Simulation summary

| compound | space group | system | method | remark | result |
|---|---|---|---|---|---|
| one Ta atom on defect-free freestanding single-layer 1H-MoSe₂ | - | - | rev-vdW-DF2 on r2SCAN+rVV10 geometries | not checked against measurements; the top is a crossing of two electronic states; the highest hop lies on one face, not in the crossing; a lower state that displaces an atom of the sheet isn't counted | barrier to cross the sheet from its most stable binding site 1.93 eV |
| transfer of the cyclopentadienyl ring from adsorbed CpAl(CH₃CH(CH₂)CH₃)2 to the Al/Sc-terminated Al₃Sc(111) surface to leave adsorbed Al(CH₃CH(CH₂)CH₃)2 | - | - | optB88-vdW//rev-vdW-DF2 | this method puts whole depositions too far uphill | reaction energy for separately adsorbed reactants and products -1.14 eV |
| InGaZnO₄ quenched into the amorphous state at 3 K ps⁻¹ | - | H atom (of a hydroxyl; nearest O at 0.967 and 2.33 Å; its O has Ga at 1.91 Å (which has 5 O), In at 2.31 Å (3 O)) at interstitial H (charge -1; as a hydroxyl; nearest metals Ga at 2.4 Å, In at 2.6 Å, Ga at 2.7 Å, Ga at 2.9 Å and Zn at 3.1 Å) | HSE06 on r2SCAN geometries | such values missed their lab check, which had only other elements; a learned potential made the glass; metals trap two of the electrons, and in HSE06 such forms are almost never as stable as charge +1 | quadrupolar coupling C_Q(²H) 0.300 MHz; ηQ 0.07 |
| N at a subsurface interstitial site of Ru(0001) | - | the most weakly bound atom of an adsorbed layer of 10.5 N atoms/nm² (6 per cell), with the others left on the surface, most stable site 2.15 to 4.3 Å deep | rev-vdW-DF2 | - | N z-coordinate relative to the top atoms of the clean slab (positive towards vacuum) -3.03 Å; distance between N and the closest Ru atom 1.99 Å; distance from N to its nearest N neighbor in the adlayer 4.57 Å; atoms-in-molecules (AIM) charge of nitrogen -1.02 e |
| wz-GaN:Mg,Nb with 25% Mg and 12.5% Nb as percentages of all cation sites | - | stress-free, one quasi-random Ga30Mg12Nb6N48 cell, single domain | PBEsol | not checked against measurements | stiffness matrix element C11 265 GPa; stiffness matrix element C12 117 GPa; stiffness matrix element C13 98 GPa; stiffness matrix element C33 243 GPa; stiffness matrix element C44 69 GPa |
| a free-standing (001) film of 16 cation layers cut from rutile (P42/mnm) GeO2 | - | bare | LDA on r2SCAN+rVV10 geometries | not checked against measurements | E_surf (mean of both faces) 2.51 J/m2; relative energy E_rel (bulk P42/mnm rutile = 0) 379.6 meV per cation; abs(E_vac(top face) − E_vac(bottom face)) 0.00 eV |
| amorphous phase of In-Ga-Zn-O with 2:2:1 cation stoichiometry | - | O atom (neighbours Ga at 1.94 Å (which has 5 O), In at 2.05 Å (4 O), In at 2.17 Å (6 O), In at 2.34 Å (6 O)), defect-free, quenched sample 7 | r2SCAN | not checked against measurements; a learned potential made the glass | O 1s XPS binding energy shift (initial-state approximation) referenced to the mean of all O sites in the defect-free film 0.52 eV |
| TaN | P6̄m2 | Ti at the Ta position | r2SCAN | - | QTAIM atomic charge q(Ti) 1.55 e; Ti magnetic moment 0.0 Bohr magnetons; trace of the relaxation volume tensor -1.8 Å^3; shortest titanium-nitrogen distance 2.23 Å; shortest titanium-tantalum distance 2.86 Å |
| unsupported (112̄0) nanosheet of 3 cation layers taken from the wurtzite polymorph of GaN (P6_3mc) | - | bare | LDA on r2SCAN+rVV10 geometries | not checked against measurements | E_surf (mean of both faces) 2.15 J/m2; total energy with respect to the bulk wurtzite structure (space group P63mc) 1277.2 meV per cation; abs(E_vac(top face) − E_vac(bottom face)) 0.00 eV |
| aqueous-phase Si–N bond cleavage by H2O, aided by F⁻, in the SiN_x model cluster Si(OH)₃-NHSiH₃ | - | 3 further explicit waters, etchant at 1 mol/L, direct path with no adduct | r2SCAN-D4/SMD//B3LYP-D4 | this method missed its lab check | relative Gibbs energy of the pre-reactive complex (25 °C, separated reactants as zero) 2.2 kJ mol⁻¹; Gibbs free energy of the transition state (Si–O formation, Si–N cleavage and H transfer) relative to the separated reactants at 25 °C 67.1 kJ mol⁻¹; free energy of the product complex with respect to the isolated reactants at 25 °C -27.7 kJ mol⁻¹ |
| AlN | - | complex formed by a N self-interstitial and H at an interstitial site, charge +1, spin 1/2, about C1 symmetry, nucleus: Al with 4 N at 1.85 to 1.87 Å, 1.85 Å from the atom with the most spin | DD-PBE0 on HSE06 geometries | the isotropic part lacks core polarization | ²⁷Al isotropic hyperfine coupling constant -23.3 MHz; axial part b of the aluminum-27 hyperfine interaction (A∥ = A_iso + 2b) 0.55 MHz |
| zinc-blende GeSi | F4̄3m | In at the Ge position, ordered model, charge -1, no free-carrier scattering, 1e20 defects/cm³ | r2SCAN + T-matrix and Boltzmann transport | this method missed its lab check on dopants that give free carriers; the real, disordered material conducts heat much less well | mean phonon scattering rate at 0.5 THz due solely to defect-induced IFC changes 0.0037 ns⁻¹; mean phonon scattering rate at 1 THz due solely to defect-induced IFC changes 0.059 ns⁻¹; mean phonon scattering rate at 1.5 THz due solely to defect-induced IFC changes 0.34 ns⁻¹; mean phonon scattering rate at 2 THz due solely to defect-induced IFC changes 2.0 ns⁻¹; mean phonon scattering rate at 3 THz due solely to defect-induced IFC changes 53 ns⁻¹; mean phonon scattering rate at 4 THz due solely to defect-induced IFC changes 31 ns⁻¹ |
| the reaction Al(CH3CH(CH2)CH3)2(Me-amd)* → Al(CH3CH(CH2)CH3)2* + Me-amd* on Al/Ir-terminated IrAl(110) | - | Me-amd: N,N'-dimethylacetamidinate | RPBE//rev-vdW-DF2 | this method puts whole depositions too far uphill | reaction energy for separately adsorbed reactants and products -0.20 eV |
| wurtzite ZnO alloyed with Ca at 25% of the cation sites | - | (0001) film at +1% biaxial strain, one quasi-random Zn36Ca12O48 cell | r2SCAN | the same calculation in HSE06 missed its lab check | computed electronic band gap (counting any defect levels) 1.90 eV |
| bixbyite In₂O₃ | - | complex formed by an O self-interstitial and Si at the In position, charge +2, spin 1/2, on the In site with 6 O at a mean 2.19 Å, about C1 symmetry | HSE06 | - | summed spin population Σρ(In) 0.00 electrons; summed spin population Σρ(O) 1.01 electrons; summed spin population Σρ(Si) -0.01 electrons |
| gaseous Ir(hfac)(cod) | - | name: (1,5-cyclooctadiene)(hexafluoroacetylacetonato)iridium | ωB97M-V//ωB97X-D3(BJ) | - | C 2p contribution to the orbital occupied by the extra electron at the optimized anion geometry 60 %; O 2p contribution to the orbital occupied by the extra electron at the optimized anion geometry 29 %; F 2p contribution to the orbital occupied by the extra electron at the optimized anion geometry 4 %; residual weight of the relaxed anion's extra-electron orbital after projecting out the occupied free-atom shells 4 %; root-mean-square radius of the excess electron's orbital at the optimized anion geometry 2.1 Å |
| α-quartz SiO₂ | P3₂21 | As at the Si position, charge 0, spin 1/2, about C2 symmetry, nucleus: Si with 4 O at 1.60 to 1.62 Å, 4.55 Å from the atom with the most spin, mean of 2 alike | PBEsol on HSE06 geometries | this charge is never the stable one | net unpaired spin inside the atomic Voronoi polyhedron 0.000 electrons |
| product adduct in the gas-phase ligand-exchange reaction of MoOF₄ with AlH(CH₃)₂ to give MoH(O)F₃ and Al(CH₃)₂F | - | singlet | r2SCAN-D4//ωB97X-D3(BJ) | not checked against measurements | enthalpy minus the summed enthalpies of the isolated reactants, all at 298 K -179.2 kJ mol⁻¹ |
| elementary step Ni(cyclo-CCHCHCHCH)(CH₂CHCH₂)* → Ni(CH₂CHCH₂)* + cyclo-CCHCHCHCH* on NiAl(110) (Al/Ni-terminated) | - | - | rev-vdW-DF2 | this method missed its lab check | ETS − EIS, with the adsorbed reactant as initial state 0.72 eV |
| the reaction O2* → 2 O* on Ir(111) | - | - | rev-vdW-DF2 | - | TS bond distance of the cleaving O–O bond 1.68 Å; magnitude of the TS imaginary frequency with the slab atoms held fixed 401 cm-1; Bader charge on the adsorbate in the transition state (net) -0.84 e; zero-point vibrational energy correction to the forward reaction barrier -0.03 eV |
| CH₂C(O)CHO(ads) → CH₂C(O)CO(ads) + H(ads) on the Cu(111) surface | - | - | RPBE//rev-vdW-DF2 | - | ETS − EIS, with the adsorbed reactant as initial state 1.04 eV |
| bare α-Al2O3(0001) | - | ordered monolayer of the carboxylic acid C5H10O2 (R-COOH → RCOO* + H*, R = butyl, H* on a surface anion) | BEEF-vdW on rev-vdW-DF2 geometries | this kind of calculation missed its lab check; at one density or more, a surface atom has sunk, which raises the work function, and another form may be as low | surface coverage that minimizes the energy per molecule (out of 2.56, 3.41 and 5.11) 2.56 molecules/nm² |
| the reaction MoBr4* + BH2* → MoBr3* + BH2Br* on Mo(110) | - | - | harmonic transition-state theory on optB88-vdW//rev-vdW-DF2 | the same calculation in rev-vdW-DF2 missed its lab check on barriers; only an estimate, as no saddle converged; a reactant or product has no intact minimum; further bonds break past the saddle | log10(kf/s⁻¹) at 200 °C, per site at unit coverages 3.8; log10(kf/s⁻¹) at 300 °C, per site at unit coverages 5.1; log10(kf/s⁻¹) at 400 °C, per site at unit coverages 6.1 |
| Os(ads) on the CsCl-type OsAl(100) surface (Al termination) | - | ideal cut, lowest-energy termination | r2SCAN | this method missed its lab check on pure metals' adatoms; uses lower magnetic states in which it wasn't relaxed | migration activation energy 1.84 eV; diffusion activation energy Q = E_f + Em, stoichiometric crystal at 300 °C 4.04 eV |